First-principles data

We ran PBEsol on indium replacing aluminum (In_Al) (11-fold site) in orthorhombic Al4Np (Imma, #74) (12.5% In substitution) (remark: not the ground state) and found that its density of states within about 0.4 eV of the Fermi level is 1.469 states/eV per atom, its spin polarisation near the Fermi level is 68.23 %, its net spin moment of the cell is 8.197 μB and its largest spin moment on one atom is 3.482 μB.

We ran LDA (VWN) on 1T-ZrTe2 and found that its density of states within about 0.4 eV of the Fermi level is 0.352 states/eV per atom.

We ran PBEsol on zirconium replacing hafnium (Zr_Hf) in tetragonal AlHf4P (I422, #97) (sublattice concentration 1/16) and found that its density of states within about 0.4 eV of the Fermi level is 0.511 states/eV per atom.

We ran r²SCAN+D3(BJ) on lutetium replacing titanium (Lu_Ti) in 1T-TiSe2 (25% Lu substitution) and found that its density of states within about 0.4 eV of the Fermi level is 0.267 states/eV per atom.

We ran AM05 on neutral cobalt on the hafnium site (Co_Hf) (6-fold site) in orthorhombic Co4Hf3Si4 (Immm, #71) (periodic cell with 33 atoms) and found that its density of states within about 0.4 eV of the Fermi level is 0.703 states/eV per atom, its spin polarisation near the Fermi level is -3.35 %, its net spin moment of the cell is 1.299 μB and its largest spin moment on one atom is 0.891 μB.

When aluminum replacing gallium (Al_Ga) in trigonal GaIn2As2Sb (P-3m1, #164) (sublattice concentration 1/4) is calculated with HSE06, the density of states within about 0.4 eV of the Fermi level is 0.372 states/eV per atom.

When a neutral O interstitial in YbAgO2 (R-3m) (28-atom cell) is calculated with PBEsol, the density of states within about 0.4 eV of the Fermi level is 2.936 states/eV per atom.

When Ca substituting for Ba in trigonal BaSi2 (P-3m1) (5.56% Ca) is calculated with PBEsol, the density of states within about 0.4 eV of the Fermi level is 0.353 states/eV per atom.

We ran PBEsol on a neutral platinum vacancy (V_Pt) (next to 4 Fe, 6 Ni and 2 Pt) in orthorhombic Ni3Pt3Fe2 (F222, #22) (periodic cell with 32 atoms) (remark: doubtful: it relaxed to a cell whose proportions differ from the given one's by over 8%) and found that its density of states within about 0.4 eV of the Fermi level is 0.916 states/eV per atom, its spin polarisation near the Fermi level is -49.24 %, its net spin moment of the cell is 37.03 μB and its largest spin moment on one atom is 3.123 μB.

When calcium replacing titanium (Ca_Ti) in alpha-AuTi (sublattice concentration 1/16) is calculated with r2SCAN, the density of states within about 0.4 eV of the Fermi level is 0.635 states/eV per atom.

We ran HSE06 on tetragonal Pt3RuZr2Si4 (P-4m2, #115) and found that its density of states within about 0.4 eV of the Fermi level is 0.260 states/eV per atom.

When gallium replacing germanium (Ga_Ge) in trigonal Al3ZnSc3Ge2 (P31m, #157) (sublattice concentration 1/6) is calculated with r²SCAN+SOC, the density of states within about 0.4 eV of the Fermi level is 0.448 states/eV per atom.